DFT results

Q: What does r2SCAN give for an H atom (of a hydroxyl; nearest O at 0.975 and 2.03 Å; its O has In at 2.10 Å (which has 5 O), Zn at 2.14 Å (4 O), Zn at 2.23 Å (4 O)) at interstitial H (charge +1; as a hydroxyl; nearest metals Zn at 2.3 Å, Zn at 2.6 Å, In at 2.7 Å, Ga at 2.7 Å and Zn at 2.7 Å) in a-InGaZnO4 obtained at a quenching rate of 270 K ps⁻¹ (remark: such values missed their lab check, which had only other elements; a learned potential made the glass)?
A: The NQCC C_Q for ²H is 0.266 MHz and the ηQ is 0.06.

Q: What does LAK on r2SCAN geometries give for an H atom (of a hydroxyl; nearest O at 0.999 and 1.65 Å; its O has Ga at 1.89 Å (which has 4 O), Ga at 2.15 Å (5 O)) at interstitial H (charge +1; as a hydroxyl; nearest metals Ga at 2.4 Å, Zn at 2.6 Å, Zn at 2.6 Å, Ga at 2.6 Å and Zn at 2.7 Å) in a-GaZnO (Ga:Zn = 1:1) (remark: such values missed their lab check, which had only other elements; a learned potential made the glass)?
A: The NQCC C_Q for ²H is 0.192 MHz and the ηQ is 0.13.

Q: What does HSE06 on r2SCAN geometries give for an H atom (of a hydroxyl; nearest O at 0.974 and 2.02 Å; its O has In at 2.23 Å (which has 6 O), In at 2.30 Å (6 O), In at 2.48 Å (6 O)) at interstitial H (charge +1; as a hydroxyl; nearest metals In at 2.6 Å, Zn at 2.7 Å, In at 2.8 Å, In at 2.8 Å and Ga at 2.9 Å) in amorphous mixed oxide of indium, gallium and zinc in the atomic proportions 5:1:6 (remark: such values missed their lab check, which had only other elements; a learned potential made the glass)?
A: The NQCC C_Q for ²H is 0.273 MHz and the ηQ is 0.02.

Q: What does HSE06 on r2SCAN geometries give for an H atom (of a hydroxyl; nearest O at 0.965 and 2.47 Å; its O has Zn at 2.01 Å (which has 5 O), Zn at 2.15 Å (5 O), In at 2.19 Å (6 O)) at interstitial H (charge -1; as a hydroxyl; nearest metals Zn at 2.4 Å, In at 2.5 Å, Zn at 2.8 Å, Zn at 2.8 Å and Zn at 2.9 Å) in a-InZnO (In:Zn = 2:1) (remark: such values missed their lab check, which had only other elements; a learned potential made the glass; it may ionize in a larger cell; metals trap two of the electrons, and in HSE06 such forms are almost never as stable as charge +1; includes a lasting rearrangement of the glass)?
A: The NQCC C_Q for ²H is 0.309 MHz and the ηQ is 0.04.

Q: What does LAK on r2SCAN geometries give for an H atom (neighbours In at 1.78 Å (which has 5 O); nearest O at 2.61 and 2.73 Å) at interstitial H (charge -1; as H on metal; nearest metals In at 1.8 Å, Zn at 2.7 Å, In at 2.8 Å, Zn at 2.9 Å and Zn at 2.9 Å) in amorphous In-Zn oxide (In:Zn = 1:5) (remark: such values missed their lab check, which had only other elements; a learned potential made the glass; usually not the lowest form at this charge; includes a lasting rearrangement of the glass)?
A: The NQCC C_Q for ²H is 0.048 MHz and the ηQ is 0.05.

Task: estimate the HSE06 on r2SCAN geometries result for an H atom (neighbours Ga at 1.68 Å (which has 3 O), Zn at 1.94 Å (3 O); nearest O at 2.84 and 2.88 Å) at an O vacancy holding one H (charge +1; as H on metal; the missing O was bonded to 1 Ga and 2 Zn; nearest metals Ga at 1.8 Å, Zn at 1.9 Å, Zn at 2.4 Å, Zn at 3.3 Å and Zn at 3.4 Å) in a-GaZnO (Ga:Zn = 1:2) (remark: such values missed their lab check, which had only other elements; a learned potential made the glass).
Answer: NQCC C_Q for ²H 0.071 MHz and ηQ 0.04

Q: What does HSE06 on r2SCAN geometries give for an H atom (neighbours Zn at 1.81 Å (which has 4 O), Ga at 1.85 Å (5 O), Zn at 2.22 Å (4 O); nearest O at 2.44 and 2.53 Å) at interstitial H (charge -1; as H on metal; nearest metals Zn at 1.8 Å, Ga at 1.8 Å, Zn at 2.2 Å, Zn at 2.5 Å and Zn at 2.7 Å) in amorphous mixed oxide of indium, gallium and zinc in the atomic proportions 1:1:4 (remark: such values missed their lab check, which had only other elements; a learned potential made the glass; usually not the lowest form at this charge; the sign means little, as η is near 1)?
A: The NQCC C_Q for ²H is -0.033 MHz and the ηQ is 0.91.

Q: What does LAK on r2SCAN geometries give for an H atom (of a hydroxyl; nearest O at 0.994 and 1.68 Å; its O has Ga at 1.97 Å (which has 4 O), In at 2.16 Å (5 O), Zn at 2.35 Å (5 O)) at interstitial H (charge +1; as a hydroxyl; nearest metals Ga at 2.3 Å, In at 2.5 Å, Ga at 2.8 Å, In at 2.9 Å and Zn at 3.0 Å) in amorphous mixed oxide of indium, gallium and zinc in the atomic proportions 5:1:3 (remark: such values missed their lab check, which had only other elements; a learned potential made the glass; includes a lasting rearrangement of the glass)?
A: The NQCC C_Q for ²H is 0.208 MHz and the ηQ is 0.11.

Task: estimate the r2SCAN result for an H atom (neighbours Ga at 1.57 Å (which has 3 O), In at 1.99 Å (5 O); nearest O at 2.24 and 2.51 Å) at an O vacancy with one H 3.5 Å away (charge -1; as H on metal; the missing O was bonded to 2 In and 1 Ga; the metals nearest to the vacant site are In at 1.7 Å, In at 1.8 Å, In at 2.1 Å, In at 3.0 Å and In at 3.6 Å) in amorphous mixed oxide of indium, gallium and zinc in the atomic proportions 4:1:1 (remark: such values missed their lab check, which had only other elements; a learned potential made the glass; it may ionize in a larger cell; metals trap two of the electrons, and in HSE06 such forms are almost never as stable as charge +1).
Answer: NQCC C_Q for ²H 0.095 MHz and ηQ 0.09

Task: estimate the r2SCAN result for an H atom (neighbours Ga at 1.58 Å (which has 3 O), Zn at 1.85 Å (4 O); nearest O at 2.45 and 2.61 Å) at interstitial H (charge -1; as H on metal; nearest metals Ga at 1.6 Å, Zn at 1.9 Å, Ga at 3.0 Å, Ga at 3.2 Å and Ga at 3.2 Å) in a-GaZnO (Ga:Zn = 5:1) (remark: such values missed their lab check, which had only other elements; a learned potential made the glass; usually not the lowest form at this charge).
Answer: NQCC C_Q for ²H 0.083 MHz and ηQ 0.16

Task: estimate the HSE06 on r2SCAN geometries result for an H atom (neighbours Ga at 1.66 Å (which has 3 O), In at 2.03 Å (5 O); nearest O at 2.50 and 2.59 Å) at an O vacancy holding one H (charge +1; as H on metal; the missing O was bonded to 2 In and 1 Ga; nearest metals Ga at 1.9 Å, In at 2.1 Å, In at 2.4 Å, Ga at 3.0 Å and In at 3.1 Å) in a-InGaO (In:Ga = 2:1) (remark: such values missed their lab check, which had only other elements; a learned potential made the glass).
Answer: NQCC C_Q for ²H 0.057 MHz and ηQ 0.45

Q: What does LAK on r2SCAN geometries give for an H atom (of a hydroxyl; nearest O at 1.011 and 1.61 Å; its O has Zn at 2.03 Å (which has 4 O), In at 2.15 Å (6 O), In at 2.29 Å (6 O)) at interstitial H (charge +1; as a hydroxyl; nearest metals In at 2.6 Å, Zn at 2.7 Å, In at 2.7 Å, Ga at 2.7 Å and In at 3.0 Å) in amorphous mixed oxide of indium, gallium and zinc in the atomic proportions 2:1:2 (remark: such values missed their lab check, which had only other elements; a learned potential made the glass)?
A: The NQCC C_Q for ²H is 0.169 MHz and the ηQ is 0.04.

Task: estimate the LAK on r2SCAN geometries result for an H atom (neighbours Ga at 1.59 Å (which has 4 O); nearest O at 2.64 and 2.69 Å) at an O vacancy holding one H (charge +1; as H on metal; the missing O was bonded to 1 In and 2 Ga; nearest metals Ga at 1.8 Å, In at 2.3 Å, Zn at 2.8 Å, Zn at 2.8 Å and Zn at 3.1 Å) in amorphous mixed oxide of indium, gallium and zinc in the atomic proportions 1:2:1 (remark: such values missed their lab check, which had only other elements; a learned potential made the glass).
Answer: NQCC C_Q for ²H 0.069 MHz and ηQ 0.15

Q: What does HSE06 on r2SCAN geometries give for an H atom (of a hydroxyl; nearest O at 1.032 and 1.50 Å; its O has Ga at 1.87 Å (which has 4 O), In at 2.26 Å (5 O), In at 2.45 Å (5 O)) at interstitial H (charge -1; as a hydroxyl; nearest metals Ga at 2.3 Å, Ga at 2.4 Å, In at 2.7 Å, In at 2.8 Å and In at 3.0 Å) in amorphous mixed oxide of indium, gallium and zinc in the atomic proportions 2:3:1 (remark: such values missed their lab check, which had only other elements; a learned potential made the glass; metals trap two of the electrons, and in HSE06 such forms are almost never as stable as charge +1; includes a lasting rearrangement of the glass)?
A: The NQCC C_Q for ²H is 0.128 MHz and the ηQ is 0.07.

Q: What does HSE06 on r2SCAN geometries give for an H atom (neighbours Zn at 1.62 Å (which has 3 O), Zn at 1.86 Å (4 O); nearest O at 2.32 and 2.71 Å) at an O vacancy with one H 3.6 Å away (charge -1; as H on metal; the missing O was bonded to 4 Zn; the metals nearest to the vacant site are Zn at 1.6 Å, In at 1.6 Å, Zn at 1.9 Å, Zn at 3.3 Å and Zn at 3.5 Å) in amorphous mixed oxide of indium, gallium and zinc in the atomic proportions 1:3:6 (remark: such values missed their lab check, which had only other elements; a learned potential made the glass; metals trap two of the electrons, and in HSE06 such forms are almost never as stable as charge +1)?
A: The NQCC C_Q for ²H is 0.064 MHz and the ηQ is 0.38.

Q: What does LAK on r2SCAN geometries give for an H atom (neighbours Ga at 1.59 Å (which has 4 O); nearest O at 2.54 and 2.71 Å) at interstitial H (charge -1; as H on metal; nearest metals Ga at 1.6 Å, Zn at 2.5 Å, Zn at 3.0 Å, Zn at 3.1 Å and Zn at 3.2 Å) in a-GaZnO (Ga:Zn = 2:1) (remark: such values missed their lab check, which had only other elements; a learned potential made the glass; usually not the lowest form at this charge)?
A: The NQCC C_Q for ²H is 0.070 MHz and the ηQ is 0.08.

Task: estimate the LAK on r2SCAN geometries result for an H atom (neighbours Zn at 1.66 Å (which has 3 O), In at 1.88 Å (5 O); nearest O at 2.83 and 2.86 Å) at an O vacancy holding two H (charge 0; as two H on metals; the missing O was bonded to 1 In and 2 Zn; nearest metals Zn at 2.0 Å, In at 2.0 Å, Zn at 2.3 Å, In at 3.2 Å and Ga at 3.5 Å) in amorphous mixed oxide of indium, gallium and zinc in the atomic proportions 3:1:2 (remark: such values missed their lab check, which had only other elements; a learned potential made the glass).
Answer: NQCC C_Q for ²H 0.063 MHz and ηQ 0.38

Q: What does LAK on r2SCAN geometries give for an H atom (neighbours In at 1.80 Å (which has 4 O), In at 2.04 Å (5 O); nearest O at 2.54 and 2.55 Å) at interstitial H (charge -1; as H on metal; nearest metals In at 1.8 Å, In at 2.0 Å, Ga at 2.9 Å, In at 3.1 Å and In at 3.3 Å) in a-InGaO (In:Ga = 3:1) (remark: such values missed their lab check, which had only other elements; a learned potential made the glass; usually not the lowest form at this charge)?
A: The NQCC C_Q for ²H is 0.046 MHz and the ηQ is 0.57.

Q: What does r2SCAN give for an H atom (of a hydroxyl; nearest O at 0.973 and 2.23 Å; its O has Ga at 1.93 Å (which has 4 O), In at 2.33 Å (6 O), In at 2.60 Å (6 O)) at interstitial H (charge +1; as a hydroxyl; nearest metals Ga at 2.4 Å, Zn at 2.7 Å, In at 2.7 Å, Ga at 2.8 Å and In at 3.2 Å) in amorphous In-Ga-Zn oxide (In:Ga:Zn = 3:2:1) (remark: such values missed their lab check, which had only other elements; a learned potential made the glass)?
A: The NQCC C_Q for ²H is 0.278 MHz and the ηQ is 0.04.

Task: estimate the r2SCAN result for an H atom (of a hydroxyl; nearest O at 0.999 and 1.68 Å; its O has Ga at 1.93 Å (which has 5 O), Zn at 1.99 Å (3 O), In at 2.45 Å (5 O)) at interstitial H (charge -1; as a hydroxyl; nearest metals Ga at 2.4 Å, Zn at 2.5 Å, Ga at 2.8 Å, In at 2.8 Å and Zn at 3.0 Å) in amorphous mixed oxide of indium, gallium and zinc in the atomic proportions 1:4:1 (remark: such values missed their lab check, which had only other elements; a learned potential made the glass; metals trap two of the electrons, and in HSE06 such forms are almost never as stable as charge +1).
Answer: NQCC C_Q for ²H 0.197 MHz and ηQ 0.07

Task: estimate the LAK on r2SCAN geometries result for an H atom (neighbours Ga at 1.53 Å (which has 3 O); nearest O at 2.56 and 2.62 Å) at an O vacancy holding one H (charge -1; as H on metal; the missing O was bonded to 3 Ga; nearest metals Ga at 1.8 Å, Ga at 1.8 Å, Ga at 2.0 Å, Ga at 3.3 Å and Ga at 3.6 Å) in a-InGaO (In:Ga = 1:5) (remark: such values missed their lab check, which had only other elements; a learned potential made the glass; metals trap two of the electrons, and in HSE06 such forms are almost never as stable as charge +1).
Answer: NQCC C_Q for ²H 0.089 MHz and ηQ 0.06

Task: estimate the r2SCAN result for an H atom (neighbours In at 1.75 Å (which has 4 O); nearest O at 2.49 and 2.77 Å) at an O vacancy with one H 2.7 Å away (charge -1; as H on metal; the missing O was bonded to 3 In; the metals nearest to the vacant site are Ga at 1.6 Å, In at 2.1 Å, In at 2.1 Å, In at 2.2 Å and In at 3.9 Å) in amorphous mixed oxide of indium, gallium and zinc in the atomic proportions 10:1:1 (remark: such values missed their lab check, which had only other elements; a learned potential made the glass; it may ionize in a larger cell; metals trap two of the electrons, and in HSE06 such forms are almost never as stable as charge +1).
Answer: NQCC C_Q for ²H 0.056 MHz and ηQ 0.07

Task: estimate the HSE06 on r2SCAN geometries result for an H atom (neighbours Zn at 1.64 Å (which has 3 O), Zn at 1.68 Å (3 O); nearest O at 2.48 and 2.58 Å) at interstitial H (charge -1; as H on metal; nearest metals Zn at 1.6 Å, Zn at 1.7 Å, Zn at 2.7 Å, In at 2.9 Å and Zn at 3.2 Å) in a-InZnO (In:Zn = 1:3) (remark: such values missed their lab check, which had only other elements; a learned potential made the glass; usually not the lowest form at this charge; includes a lasting rearrangement of the glass).
Answer: NQCC C_Q for ²H 0.055 MHz and ηQ 0.70

Q: What does r2SCAN give for an H atom (neighbours Zn at 1.68 Å (which has 3 O), In at 1.86 Å (4 O), Zn at 1.99 Å (4 O); nearest O at 2.46 and 2.50 Å) at an O vacancy holding two H (charge +2; as one H on metal and a hydroxyl; the missing O was bonded to 1 In and 3 Zn; nearest metals Zn at 1.7 Å, In at 1.9 Å, Zn at 2.2 Å, Zn at 2.7 Å and In at 3.3 Å) in a-InZnO (In:Zn = 1:2) (remark: such values missed their lab check, which had only other elements; a learned potential made the glass; the sign means little, as η is near 1)?
A: The NQCC C_Q for ²H is 0.049 MHz and the ηQ is 1.